Computed values

Q: What does HISS give for an O vacancy with added H and F near the interface of orthorhombic Hf0.5Zr0.5O2(100) on amorphous SiO2 (depth into orthorhombic Hf0.5Zr0.5O2 from interface 1: 0.3 Å) (remark: one site in one model; shallow levels aren't counted)?
A: The favored charge state at EF = EV of orthorhombic Hf0.5Zr0.5O2 is 2 e and the stable charge q for EF at the CBM of orthorhombic Hf0.5Zr0.5O2 is -2 e.

Task: estimate the HISS result for a (V_O + 2H) defect near the interface of orthorhombic Hf0.5Zr0.5O2(100) on an amorphous Al2O3 layer (at a depth of 0.7 Å in amorphous Al2O3 from interface 1) (remark: one site in one model; shallow levels aren't counted; the passivant doesn't stay bonded at the defect).
Answer: favored charge state at EF = EV of orthorhombic Hf0.5Zr0.5O2 4 e and stable charge q for EF at the CBM of orthorhombic Hf0.5Zr0.5O2 0.00 e